Computed values

| compound | system | theory | remark | (+4/+3) charge transition level above the VBM of 4H-SiC [eV] |
|---|---|---|---|---|
| O vacancy with added 2 H near the interface of SiO2 on the polar faces of 4H-SiC | depth 3.1 Å in a-SiO2 from interface 1, on Si-face 4H-SiC (0001) | HISS | one site in one model; a metastable level in HSE06; the passivant doesn't stay bonded at the defect; the same calculation in HSE06 missed its lab check | 0.47 |